Simulation summary

PdCu2 (C2/m, No. 12), pressurized to 8 GPa / PBEsol / calculated bandgap 0.0 eV
Pt2Ge2TeS (P21, No. 4) / PBEsol / calculated bandgap 0.2 eV